Computed values

FeBiP (space group No. 14) was studied in PBE, where its average volume per atom equals 18 Å³/atom.
Within PBEsol, Pb$_{2}$TiSnO$_{6}$ (space group No. 123) is found to have a directionally averaged hole effective mass (harmonic mean) of 0.466 m_0.